Computed values

| Formula | System | Functional | Remark | Result |
|---|---|---|---|---|
| interstitial H near the interfaces of HfO2 over SiO2 on Si(110) | 1.2 Å into the Si from interface 1, the upper (110) face of Si against SiO2, bonded to 1 O at charge +1, bonded to 1 Si at charge -1 | HISS | one site in one model; a metastable level in HSE06; its depth differs with its charge; the same calculation in HSE06 missed its lab check | transition level above valence band of Si (+1/0) 1.17 eV; transition level above valence band of Si (0/-1) 1.31 eV |
| vacant Si site near the boundary between SiO2 and a Si(111) substrate | 4.7 Å into Si from interface 2, 4-fold Si-coordinated site | HISS | one site in one model; one charge is only metastable; a nearby site is lower; a lower state of another sort isn't counted; includes a wider rearrangement of the stack; its rebonding leaves an atom further out short of a bond; not converged with the cell's size; the same calculation in HSE06 missed its lab check | transition level above valence band of Si (+2/+1) -0.21 eV |
| P_Si–H complex near the Si(001)/HfO2 interface | 0.4 Å into the silicon from its upper (001) interface with HfO2 (interface 1) | HISS | one site in one model; the passivant doesn't stay bonded at the defect; includes a wider rearrangement of the stack; the same calculation in HSE06 missed its lab check | transition level above valence band of Si (+2/0) 0.61 eV |